{"formula": "tetragonal Nb8Ni2PdSb4", "sg": "I-42m", "case": "interstitial B", "xc": "r²SCAN", "Eb of one added B atom [eV]": -0.94, "volume change on inserting one B atom [Å3]": 11.9, "change in total magnetic moment of the cell on adding one B atom [μB]": 0.00}
{"formula": "orthorhombic TaVW", "sg": "Imma", "case": "(013) slab", "xc": "r²SCAN", "surface energy [J/m^2]": 3.32}